First-principles data

Zn<sub>2</sub>MoO<sub>5</sub> (space group P2<sub>1</sub>/c, no. 14); r2SCAN meta-GGA; volume 14.1 Å³ per atom
Rb<sub>2</sub>TlGaS<sub>4</sub> (space group I-42m, no. 121); r2SCAN meta-GGA; volume 27.0 Å³ per atom
Ru<sub>3</sub>Ge<sub>2</sub> (space group P2<sub>1</sub>, no. 4); r2SCAN meta-GGA; volume 14.1 Å³ per atom
Ba<sub>2</sub>Sb<sub>2</sub>Te<sub>5</sub> (space group P2<sub>1</sub>2<sub>1</sub>2<sub>1</sub>, no. 19); HSEsol (remark: the crystal is unstable); energy given off on taking up O2 4.96 eV per molecule
spinel nickel orthogermanate; r2SCAN+U; shear modulus 91 GPa; Young's modulus 239 GPa
Ag<sub>2</sub>ScSbO<sub>5</sub> (space group Imm2, no. 44); r2SCAN+rVV10; formation energy -1.71 eV per atom
SrCoN (space group Cmcm, no. 63); a test of r2SCAN's magnetic order (no splitting calculated) (remark: not an altermagnet); mean altermagnetic splitting in HSE06 0.000 eV
Fe2Nb4O13 (space group C2/m); HSE06 hybrid DFT; volume 13.2 Å³ per atom
RuWO<sub>4</sub>N (space group C2/c, no. 15); r2SCAN+rVV10; volume 10.9 Å³ per atom
Ca2SiO4 (space group Pc), (001) surface; r2SCAN meta-GGA; surface energy 0.62 J/m²
Mn2Al9 (space group P21/c); r2SCAN meta-GGA; largest atomic moment 2.04 μB; magnetisation 0.00 T; size of the spin polarisation at Fermi level 0.00 %; lead of parallel spins over the best other order -49 meV per magnetic atom
Fe<sub>2</sub>CuAl<sub>3</sub> (space group P4/mmm, no. 123), double counting: fixed, bands: pbesol, kelvin: 600; PBEsol+DMFT at 600 K with a fixed double counting, paramagnetic; paramagnet's gap by DMFT 0.0 eV; mass enhancement by DMFT 1.47; electronic heat capacity coefficient γ by DMFT, per formula unit 18.5 mJ/(mol K²); paramagnet's largest lasting local moment along one axis by DMFT 0.36 μB; largest instantaneous local moment along one axis by DMFT 1.64 μB